Simulation summary

Formula, Space group, Case, Functional, Vacuum work function [eV]
tetragonal scandium zirconium nitride ScZrN₂ (110), No. 123, 6.8 Å film, r2SCAN, 2.05